Calculated properties

crystal	space group	case	theory	remark	density of electronic states g(E) within roughly 0.4 eV on either side of the Fermi level [states/eV per atom]
HfTaO4	P4/nmm	-	DFT (LDA)	-	0.667
CoNi$_{3}$Si$_{4}$	Pmc2$_{1}$	-4.5% equibiaxial strain in (001)	rSCAN	-	0.269
Zr$_{2}$Nb$_{3}$CrN$_{6}$	P3m1	spin-paired calculation	hybrid DFT (HSE06)	-	0.365
HfScIr$_{2}$	P4$_{2}$/mmc	+3.6% uniaxial strain parallel to [100]	vdW-DF3-opt2	doubtful: the cells may differ in a second way, such as a distortion that only some of them made, so their differences needn't come from the stated change	0.574